DFT results

A Cl atom (in Cl3HTa; bonded to Ta; Cl-Ta 2.35 Å; one of 2 alike) of the adsorbed product of the step O-TaCl4* + SiH4 → O-TaHCl3* + SiH3Cl (earlier: TaCl5 binds at O-H and loses Cl as HCl) on α-cristobalite SiO2(101) surface with 4.9 single silanol groups per nm² (adsorbate coverage of 0.61 per nm²) was studied in PBEsol ΔSCF on r2SCAN+rVV10 geometries (remark: not checked against measurements; the product may have lower forms), where its core-level Cl 2p3/2 binding-energy shift (relative to Cl bonded to Ta in gaseous TaCl5, a mean over 5 such atoms) equals -1.04 eV.
Within RPBE ΔSCF on r2SCAN+rVV10 geometries, a Cl atom (bonded to Si, and to Cu of the surface) of intact adsorbed SiMe3Cl on bare Cu(100) (coverage 0.99 per nm²) (remark: not checked against measurements) is found to have a core-level Cl 2p3/2 binding-energy shift (relative to Cl bonded to Si in gaseous SiMe3Cl, after adding the adsorbate-free surface's work function) of -0.97 eV.
Within PBEsol ΔSCF on r2SCAN+rVV10 geometries, a Cl atom (in ClH2Si; bonded to Si, and to Al of the surface) of reacted SiH2Cl2 (split into ClH2Si (on Al and F) and Cl (on Al)) on AlN(0001), with three F for every four top Al atoms (coverage 1.00 per nm²) (remark: not checked against measurements; the slab has an unscreened polarization field; other products may be lower) is found to have a core-level Cl 2p3/2 binding-energy shift (relative to Cl bonded to Si in gaseous SiH2Cl2) of 0.59 eV.
A Cl atom (in Cl3W; bonded to W) of the adsorbed product of the step WCl4* → WCl3* + Cl* (earlier: WCl5 dissociates at its bond to Cl) on clean (111) surface of iridium (adsorbate coverage of 0.98 per nm²) was studied in PBEsol ΔSCF on r2SCAN+rVV10 geometries (remark: not checked against measurements; the product may have lower forms; a charge-transfer final state, so the main line may lie higher), where its core-level Cl 2p3/2 binding-energy shift (relative to Cl bonded to H in gaseous HCl, after adding the adsorbate-free surface's work function) equals -3.89 eV.
Within r2SCAN ΔSCF on r2SCAN+rVV10 geometries, a Cl atom (bonded to 3 Ta of the surface) of reacted SiMe3Cl (split into C3H9Si (on Ta) and Cl (on Ta)) on clean (110) surface of tantalum (adsorbate coverage of 0.81 per nm²) (remark: not checked against measurements; other products may be lower) is found to have a core-level Cl 2p3/2 binding-energy shift (relative to Cl bonded to Si in gaseous SiMe3Cl, after adding the adsorbate-free surface's work function) of -0.63 eV, an initial-state part of the Cl 2p3/2 shift (relative to Cl bonded to Si in gaseous SiMe3Cl, after adding the adsorbate-free surface's work function) of 2.52 eV and a final-state (screening) part of the Cl 2p3/2 shift (relative to Cl bonded to Si in gaseous SiMe3Cl, after adding the adsorbate-free surface's work function) of -3.15 eV.
A Cl atom (bonded to Mo, and to Si of the surface; one of 4 alike) of intact adsorbed MoCl5 on adsorbate-free Si(100) with buckled Si-Si dimers in a p(2×2) arrangement (adsorbate coverage of 0.85 per nm²) was studied in r2SCAN ΔSCF on r2SCAN+rVV10 geometries (remark: not checked against measurements; may be in another magnetic state; at best metastable, as a reacted form is lower; less sure, as electrons probably drifted into a level that the hole pulls down), where its core-level Cl 2p3/2 binding-energy shift (relative to Cl bonded to H in gaseous HCl) equals -2.32 eV and its final-state (screening) part of the Cl 2p3/2 shift (relative to Cl bonded to H in gaseous HCl) equals -3.42 eV.
Within RPBE ΔSCF on r2SCAN+rVV10 geometries, a Cl atom (in Cl4Ta; bonded to Ta, and to Al of the surface; one of 2 alike) of the adsorbed product of the step TaCl5 → TaCl4* + Cl* on bare Al(111) (coverage 0.91 per nm²) (remark: not checked against measurements; the product may have lower forms) is found to have a core-level Cl 2p3/2 binding-energy shift (relative to Cl bonded to Ta in gaseous TaCl5, a mean over 5 such atoms, after adding the adsorbate-free surface's work function) of -2.78 eV.
Within HSE06 ΔSCF on r2SCAN+rVV10 geometries, a Cl atom (in AlCl2; bonded to Al, and to Ga of the surface) of reacted AlCl3 (split into AlCl2 (on Ga and N) and Cl (on Ga)) on clean GaN(10-10) slab (adsorbate coverage of 1.01 per nm²) (remark: not checked against measurements; other products may be lower) is found to have a core-level Cl 2p3/2 binding-energy shift (relative to Cl bonded to Al in gaseous AlCl3) of -1.86 eV.
Within HSE06 ΔSCF on r2SCAN+rVV10 geometries, a Cl atom (in Cl3Ti; bonded to Ti; accepting an H bond from O; one of 3 alike) of the adsorbed product of the step O-H* + TiCl4 → O-TiCl3* + HCl on amorphous Ta2O5 surface with OH at an areal density of 4.7 nm⁻² (adsorbate coverage of 0.79 per nm²) (remark: not checked against measurements; one small patch, and a learned potential made the glass; the surface is metastable, as it has a lower form; the product may have lower forms) is found to have a core-level Cl 2p3/2 binding-energy shift (relative to Cl bonded to Ti in gaseous TiCl4) of -2.85 eV.
A Cl atom (bonded to Ta, and to 2 Co of the surface; one of 2 alike) of intact adsorbed TaCl5 on clean (0001) surface of cobalt (adsorbate coverage of 1.19 per nm²) was studied in PBEsol ΔSCF on r2SCAN+rVV10 geometries (remark: not checked against measurements), where its core-level Cl 2p3/2 binding-energy shift (relative to Cl bonded to Ta in gaseous TaCl5, a mean over 5 such atoms, after adding the adsorbate-free surface's work function) equals -1.93 eV.
A Cl atom (bonded to Zr, and to Si of the surface; one of 2 alike) of intact adsorbed ZrCl4 on bare Si0.5Ge0.5(100), with buckled dimers (p(2×2)) (coverage 0.82 per nm²) was studied in PBEsol ΔSCF on r2SCAN+rVV10 geometries (remark: not checked against measurements; one random arrangement of the alloy), where its core-level Cl 2p3/2 binding-energy shift (relative to Cl bonded to Zr in gaseous ZrCl4) equals -1.49 eV.
A Cl atom (in Cl3Ti; bonded to Ti; one of 3 alike) of the adsorbed product of the step TiCl4 → TiCl3* + Cl* on bare GaAs(110) (coverage 0.74 per nm²) was studied in PBEsol ΔSCF on r2SCAN+rVV10 geometries (remark: not checked against measurements; the product may have lower forms; less sure, as electrons probably drifted into a level that the hole pulls down), where its core-level Cl 2p3/2 binding-energy shift (relative to Cl bonded to Ti in gaseous TiCl4) equals -1.74 eV.
Within RPBE ΔSCF on r2SCAN+rVV10 geometries, a Cl atom (bonded to 3 Ni of the surface) of the adsorbed product of the step MoCl5 → MoCl4* + Cl* on bare Ni(111) (coverage 1.20 per nm²) (remark: not checked against measurements; the product may have lower forms) is found to have a core-level Cl 2p3/2 binding-energy shift (relative to Cl bonded to H in gaseous HCl, after adding the adsorbate-free surface's work function) of -4.00 eV.
Within r2SCAN ΔSCF on r2SCAN+rVV10 geometries, a Cl atom (bonded to 3 W of the surface) of reacted HfCl4 (split into Cl3Hf (on O and W) and Cl (on W)) on O-covered W(110) (0.50 ML, threefold sites, 2×1) (adsorbate coverage of 0.88 per nm²) (remark: not checked against measurements; other products may be lower) is found to have a core-level Cl 2p3/2 binding-energy shift (relative to Cl bonded to Hf in gaseous HfCl4, after adding the adsorbate-free surface's work function) of -1.78 eV, an initial-state part of the Cl 2p3/2 shift (relative to Cl bonded to Hf in gaseous HfCl4, after adding the adsorbate-free surface's work function) of 1.13 eV and a final-state (screening) part of the Cl 2p3/2 shift (relative to Cl bonded to Hf in gaseous HfCl4, after adding the adsorbate-free surface's work function) of -2.91 eV.
A Cl atom (in AlCl2; bonded to Al) of reacted AlCl3 (split into AlCl2 (on Ga and O) and Cl (on Ga)) on clean (010) surface of β-Ga2O3 (adsorbate coverage of 0.73 per nm²) was studied in PBEsol ΔSCF on r2SCAN+rVV10 geometries (remark: not checked against measurements; the surface is metastable, as it has a lower form; other products may be lower), where its core-level Cl 2p3/2 binding-energy shift (relative to Cl bonded to Al in gaseous AlCl3) equals -1.46 eV.
Within HSE06 ΔSCF on r2SCAN+rVV10 geometries, a Cl atom (bonded to Hf of the surface) of the adsorbed product of the step SiCl3* → SiCl2* + Cl* (earlier: Si2Cl6 dissociates at its bond to SiCl3; SiCl3 = trichlorosilyl) on bare monoclinic HfO2(-111) (coverage 0.76 per nm²) (remark: not checked against measurements; the product may have lower forms) is found to have a core-level Cl 2p3/2 binding-energy shift (relative to Cl bonded to Si in gaseous Si2Cl6) of -3.40 eV.